Calculated properties

substitutional B at the Mo site 3.1 Å below the Si-terminated (112) surface of tetragonal MoSi2, B relaxes off the site by r2SCAN+rVV10 on rescaled rev-vdW-DF2 geometries (remark: the same calculation in rev-vdW-DF2 missed its lab check on pure metals; a host atom moved far off its site; metastable, as the impurity lies lower away from the site; reference state: metastable, as the impurity lies lower away from the site) => segregation energy E_seg with respect to the same type of site at a depth of 5.0 Å (negative if this site is favoured) -1.51 eV
silicon (Fd-3m), interstitial H at the (111) extrinsic stacking fault, charge +1 by r2SCAN (VASP) (remark: not checked against measurements) => energy of segregation to the preferred site within or next to the fault (negative when segregation is favored) -0.055 eV
one N-for-Si substitution 3.1 Å deep in PtSi(011) with Si termination, axes b < a < c, N relaxes off the site by BEEF-vdW on rescaled rev-vdW-DF2 geometries (remark: the same calculation in rev-vdW-DF2 missed its lab check on pure metals; a host atom moved far off its site; metastable, as the impurity lies lower away from the site; reference state: a whole plane shifted sideways, so it may depend on the slab's size) => segregation energy E_seg with respect to the same type of site at a depth of 5.1 Å (negative if this site is favoured) 0.01 eV
boron nitride (F-43m), Be substituting for B at the (111) coherent twin boundary, a rotation twin, charge -1 by HSE06 on r2SCAN geometries (remark: not checked against measurements) => dopant segregation energy at the site closest to the fault plane, taken from the side of the polar fault with the lower dopant energy, negative values meaning segregation is favored -0.048 eV
Mo (Im-3m), Sn on Mo's site at the top of the slip by 1/2[11-1] on (112) by r²SCAN (remark: not checked against measurements) => segregation energy at the site closest to the fault plane (negative = bound) -0.816 eV
silicon carbide (P63mc), substitutional V on the Si site at the (6,2) double Shockley stacking fault on the (0001) plane, 4H polytype, Zhdanov numbers counted towards the Si face, charge +1 by HSE06 on r2SCAN geometries (VASP) (remark: not checked against measurements; uncertain by about 0.01 eV from the potential step across the fault) => energy change on moving the guest from a bulk cubic site on its lower-energy side of the polar fault to the site nearest the fault plane (negative if bound) 0.070 eV, energy change on moving the guest from a bulk cubic site on its lower-energy side of the polar fault to the lowest-energy site near the fault (negative if bound) 0.022 eV
aluminum nitride (P63mc), Te_N at the (0001) I1 stacking fault, charge +1 by r²SCAN (remark: not checked against measurements; a lower structure may be missing) => dopant segregation energy at the site closest to the fault plane, taken from the side of the polar fault with the lower dopant energy, negative values meaning segregation is favored -0.115 eV
tungsten disilicide (I4/mmm), P replacing Si at a stacking fault with (110) fault plane, with a shift of 1/4[1-11] by r²SCAN (remark: not checked against measurements) => segregation energy at the site closest to the fault plane (negative = bound) 0.220 eV, minimum segregation energy among sites near the fault, negative if attractive 0.043 eV